Computed values

1. intermediate of the gas-phase ligand exchange Pt(acac)2 + BCl3 → Pt(acac)Cl + BCl2OC(CH3)(CHC(CH3)(O)), singlet, with both the old and the new bonds; acac: acetylacetonate: ωB97X-D3(BJ) r(Pt–O) of the scissile bond 2.02 Å, Mayer bond order (MBO) of the Pt–O bond cleaved during the reaction 0.52, r(B–Cl) of the scissile bond 1.99 Å, Mayer bond order (MBO) of the B–Cl bond cleaved during the reaction 0.79, d(Pt–Cl) for the bond formed by the reaction 2.30 Å, MBO of the Pt–Cl bond that forms in the reaction 0.61